Computed values

compound  symmetry  system  theory  remark  result
tetragonal magnesium aluminum oxide  No. 141  W substitutional on Mg, 1/4 substitution  DFT (PBEsol)  -  total spin moment per cell 4 Bohr magnetons; largest atomic spin magnetic moment 2.631 Bohr magnetons
triclinic Fe3Nb3SO11  No. 1  middle one of the dopant pairs  HSE06 hybrid DFT  not the ground state; doubtful: the run may have ended in a false, metastable or unconverged electronic or spin state  total spin moment per cell 28 Bohr magnetons
rhombohedral TaSe2H  No. 160  neutral Ta vacancy, 28-atom supercell  rev-vdW-DF2  doubtful  total spin moment per cell 0.017 Bohr magnetons; largest atomic spin magnetic moment 0.003 Bohr magnetons
In7Te10  R32  Fe substituting for In (site 1 of 3), 1 in 14  r2SCAN+rVV10  -  total spin moment per cell 5 Bohr magnetons; largest atomic spin magnetic moment 3.609 Bohr magnetons